HSE06 predicts that rhombohedral RuNi2Ag in No. 166 has a volume of 13 Å³/atom.

PBEsol gives orthorhombic ordered Hg0.25Zn0.75Se0.25Te0.75 in No. 25 (under +2.25% shear between [100] and [010]) an energy relative to the unstrained cell of 0.602 meV/atom and a shear stress of 0.307 GPa.

optB88-vdW predicts that monoclinic K2LuGaO4 in No. 10 has a volume of 14 Å³/atom.

SevenNet-0 (machine-learned potential) gives SrLaSbS in R3m a shear modulus (Hill average) of 19.69 GPa, a Young's modulus (Hill average) of 51.86 GPa, an elastic constant C11 of 68.68 GPa, an elastic constant C12 of 33.58 GPa, an elastic constant C13 of 36.86 GPa and an elastic constant C33 of 74.43 GPa.

HISS predicts that orthorhombic ordered Ba0.5Sr0.5CuSb in No. 44 has an energy of mixing from BaCuSb and SrCuSb in the P63/mmc structure of 8.840 meV/atom.

N12 gives tetragonal RbCaH2F in No. 123 an elastic Debye temperature of 366.4 K.

r2SCAN gives tetragonal PbGe7 in No. 121 a volume of 25 Å³/atom.

PBEsol+SOC predicts that MnCoZn4 in P4/mmm has a net moment of 0.4 μB/atom.